compound	system	functional	surface formation energy [J m-2]
B1 LaTe(001) slab	6.4 Å thin film	PBE+D3(BJ)	0.58